monoclinic CsRbMg3SiAs4 (space group No. 3) | GGA-PBEsol | directional harmonic mean hole mass ⟨1/mh*⟩⁻¹: 0.864 m0 | isotropic shear modulus μ (Hill approximation): 16.82 GPa | modulus of elasticity (Hill average): 41.20 GPa | ω_max(Γ) of the simulation cell: 370.6 cm-1 | energy of mixing ΔE_mix (reference states: Rb2Mg3SiAs4 and Cs2Mg3SiAs4, both in space group C222): 0.577 meV per atom | Poisson's ratio (Hill): 0.225
rhombohedral ScAuTe2 (space group No. 166) | OFR2 (remark: doubtful: the gap is so narrow that the bands may be inverted) | directional harmonic mean hole mass ⟨1/mh*⟩⁻¹: 0.248 m0
Sr3TaVO8 (space group R3m) | r²SCAN (remark: doubtful) | directional harmonic mean hole mass ⟨1/mh*⟩⁻¹: 2.555 m0
tetragonal Li3AgI4 (space group No. 121) | GGA-PBEsol | directional harmonic mean hole mass ⟨1/mh*⟩⁻¹: 0.805 m0 | isotropic shear modulus μ (Hill approximation): 5.01 GPa | modulus of elasticity (Hill average): 13.78 GPa | elastic stiffness coefficient c11: 22.39 GPa | elastic stiffness coefficient c12: 16.49 GPa
tetragonal PbCdSe2 (space group No. 115) | vdW-DF-C09 (remark: doubtful) | directional harmonic mean hole mass ⟨1/mh*⟩⁻¹: 0.727 m0
rhombohedral Ga2AlB2P5 (space group No. 160) | r2SCAN+rVV10+SOC | directional harmonic mean hole mass ⟨1/mh*⟩⁻¹: 0.295 m0
triclinic Si3CO8 (space group No. 1) | HSE (remark: doubtful) | directional harmonic mean hole mass ⟨1/mh*⟩⁻¹: 5.144 m0
rhombohedral Sc3GaAlN5 (space group No. 160) | r²SCAN | directional harmonic mean hole mass ⟨1/mh*⟩⁻¹: 0.763 m0
trigonal RbKCd2P2 (space group No. 164) | GGA-PBEsol | directional harmonic mean hole mass ⟨1/mh*⟩⁻¹: 0.075 m0 | isotropic shear modulus μ (Hill approximation): 21.37 GPa | modulus of elasticity (Hill average): 52.74 GPa | elastic stiffness coefficient c11: 97.46 GPa | elastic stiffness coefficient c12: 36.85 GPa
rhombohedral In3Al4P3As4 (space group No. 160) | r2SCAN+rVV10 | directional harmonic mean hole mass ⟨1/mh*⟩⁻¹: 0.261 m0
trigonal GeSb4STe6 (space group No. 164) | r²SCAN | directional harmonic mean hole mass ⟨1/mh*⟩⁻¹: 0.092 m0
monoclinic SrZnGa2O5 (space group No. 5) | GGA-PBEsol (remark: doubtful) | directional harmonic mean hole mass ⟨1/mh*⟩⁻¹: 2.873 m0
orthorhombic BaAl2S2Se2 (space group No. 66) | DFT-LDA | directional harmonic mean hole mass ⟨1/mh*⟩⁻¹: 0.763 m0
tetragonal LiBiTi2O6 (space group No. 99) | r²SCAN | directional harmonic mean hole mass ⟨1/mh*⟩⁻¹: 0.576 m0
rhombohedral C5As4 (space group No. 161) | r2SCAN+D3(BJ) | directional harmonic mean hole mass ⟨1/mh*⟩⁻¹: 1.055 m0
Ba2CaSe3 (space group P-3m1) | GGA-PBEsol | directional harmonic mean hole mass ⟨1/mh*⟩⁻¹: 0.466 m0 | isotropic shear modulus μ (Hill approximation): 24.78 GPa | modulus of elasticity (Hill average): 62.46 GPa | elastic stiffness coefficient c11: 72.33 GPa | elastic stiffness coefficient c12: 24.58 GPa